{"formula": "Hf₂Ta₃(100)", "sg": "C2/m, monoclinic", "case": "6.9 Å thick", "xc": "rev-vdW-DF2", "specific surface energy [J/m^2]": 2.1}
{"formula": "Cr", "sg": "Im-3m", "case": "(110) surface, 10.1 Å film", "measured": "Cr (Im-3m): mean surface energy = 2.3 J/m² (solid-vapor, at the melting point)", "xc": "DFT (PBE)", "remark": "doubtful", "specific surface energy [J/m^2]": 3.2}
{"formula": "TiPdSi₂(010)", "sg": "Pmn2₁, orthorhombic", "case": "17.2 Å thick", "xc": "r2SCAN meta-GGA", "remark": "doubtful: it includes the strain energy of another functional's geometry", "specific surface energy [J/m^2]": 0.8}
{"formula": "InGaSb2", "sg": "P3m1", "case": "(11-20) surface, 4.5 Å film", "xc": "DFT (PBEsol)", "remark": "doubtful: it includes the strain energy of another functional's geometry", "specific surface energy [J/m^2]": 0.4}